{"compound": "Pd7Mo", "space_group": "No. 139", "method": "vdW-DF3-opt2", "density of states within about 0.2 eV of the Fermi energy [states/eV per atom]": 0.942}
{"compound": "Ga3PtSr", "space_group": "No. 107", "system": "(100) surface, thickness t = 10.9 Å", "method": "DFT (PBEsol)", "remark": "doubtful", "density of states within about 0.2 eV of the Fermi energy [states/eV per atom]": 0.495}
{"compound": "Cu4Ag3", "space_group": "No. 166", "system": "(11-20) surface, thickness t = 5.5 Å", "method": "DFT (PBEsol)", "remark": "doubtful: the k-mesh, or the interpolation on it, may be too coarse", "density of states within about 0.2 eV of the Fermi energy [states/eV per atom]": 0.331}
{"compound": "Zn3CuSr", "space_group": "No. 63", "system": "(100) surface, thickness t = 6.0 Å", "method": "HSEsol", "density of states within about 0.2 eV of the Fermi energy [states/eV per atom]": 0.392}
{"compound": "Zn4RuLa2", "space_group": "No. 129", "system": "(100) surface, thickness t = 3.5 Å", "method": "r2SCAN meta-GGA", "density of states within about 0.2 eV of the Fermi energy [states/eV per atom]": 0.616}
{"compound": "Sr2Cu", "space_group": "I4/mmm", "system": "(100) surface, 9.5 Å film", "method": "HISS", "density of states within about 0.2 eV of the Fermi energy [states/eV per atom]": 0.742}
{"compound": "CuAuYSi2", "space_group": "No. 119", "system": "(100) surface, thickness t = 12.1 Å", "method": "DFT (PBEsol)", "remark": "doubtful", "density of states within about 0.2 eV of the Fermi energy [states/eV per atom]": 0.350}
{"compound": "Al4Pt2Co", "space_group": "No. 166", "method": "vdW-DF3-opt1", "density of states within about 0.2 eV of the Fermi energy [states/eV per atom]": 0.185}
{"compound": "Cu4Au5", "space_group": "No. 139", "method": "r²SCAN+SOC", "density of states within about 0.2 eV of the Fermi energy [states/eV per atom]": 0.272}
{"compound": "V5Pd", "space_group": "C2/m", "method": "HISS", "density of states within about 0.2 eV of the Fermi energy [states/eV per atom]": 0.549}
{"compound": "CoMn", "space_group": "No. 164", "system": "(10-10) surface, thickness t = 6.3 Å", "method": "AM05", "remark": "doubtful", "density of states within about 0.2 eV of the Fermi energy [states/eV per atom]": 1.423, "degree of spin polarisation around E_F [%]": -7.84, "largest on-site spin moment [Bohr magnetons]": 1.854}
{"compound": "NiCo2Te6", "space_group": "No. 162", "method": "rVV10", "remark": "doubtful: the k-mesh, or the interpolation on it, may be too coarse", "density of states within about 0.2 eV of the Fermi energy [states/eV per atom]": 0.558}